Simulation summary

NiRu₃W₂ (space group Cm), -1.2% biaxial strain in the (100) plane by DFT-r2SCAN -> DOS within ~0.2 eV of E_F 0.976 states/eV per atom, E_strain 4.573 meV per atom, mean in-plane stress (negative in compression) -4.403 GPa
AuC₂GeW₄ (space group P-6m2) by PBEsol+SOC -> DOS within ~0.2 eV of E_F 0.570 states/eV per atom
PtLi (space group Pmmn) by SCAN+rVV10 -> DOS within ~0.2 eV of E_F 0.550 states/eV per atom, ⟨v_F⟩ 4.613 10⁵ m/s
Cd₅Sn₃ (space group P4/mmm) by DFT-r2SCAN -> DOS within ~0.2 eV of E_F 0.391 states/eV per atom
Pt₂S₃Se₃Ti (space group P3m1), -0.8% biaxial strain in the (0001) plane by SOGGA -> DOS within ~0.2 eV of E_F 0.127 states/eV per atom
Co₂FeNi₃ (space group P4/mmm) by DFT-PBEsol -> DOS within ~0.2 eV of E_F 1.024 states/eV per atom, spin polarization near the Fermi level -65.74 %, maximum atom-resolved spin moment 2.487 Bohr magnetons, orbital part of the moment on the most strongly magnetic element 0.053 Bohr magnetons, Hill shear modulus 113.1 GPa, E_VRH 291.0 GPa
Ga₃GdPd₂ (space group P6/mmm), on the lattice of GdPd2Al3 by rVV10+U -> DOS within ~0.2 eV of E_F 0.385 states/eV per atom, spin polarization near the Fermi level -5.40 %, maximum atom-resolved spin moment 6.913 Bohr magnetons
YAl2 (space group Fd-3m) by rSCAN (remark: doubtful) -> DOS within ~0.2 eV of E_F 0.575 states/eV per atom